Computed values

Compound & System & Theory & Remark & Result \\
\hline
bare Ru(0001) slab & bis(cyclopentadienyl)ruthenium adsorbed on a full inhibitor layer of acetylacetone (enol) (bound by Hacac → C5H7O2* + ½ H2; 2.5 per nm²), less one molecule per cell,, 1.57 nm² cell & transition-state theory on r2SCAN+rVV10 & not checked against measurements; with estimated vibrations & kB T² d ln k_des/dT for molecular desorption at 250 °C 0.75 eV; log10 of the attempt frequency for molecular desorption in s⁻¹ at 250 °C 16.3; common logarithm of k_des in s⁻¹ for the molecularly adsorbed species leaving intact at 150 °C 7.3; common logarithm of k_des in s⁻¹ for the molecularly adsorbed species leaving intact at 250 °C 9.0; common logarithm of k_des in s⁻¹ for the molecularly adsorbed species leaving intact at 350 °C 10.2 \\
amorphous Si3N4 with 4.3 NH2 and 4.3 NH per nm² & RuO4 adsorbed on a full inhibitor layer of butanal (bound by butanal → C4H8O*; 0.9 per nm²), 1.16 nm² cell & transition-state theory on optB88-vdW//r2SCAN+rVV10 & not checked against measurements; one patch of a glass that a learned potential made; the slab has a lower form; with estimated vibrations & kB T² d ln k_des/dT for molecular desorption at 250 °C 0.71 eV; common logarithm of k_des in s⁻¹ for the molecularly adsorbed species leaving intact at 150 °C 6.9; common logarithm of k_des in s⁻¹ for the molecularly adsorbed species leaving intact at 250 °C 8.5; common logarithm of k_des in s⁻¹ for the molecularly adsorbed species leaving intact at 350 °C 9.6 \\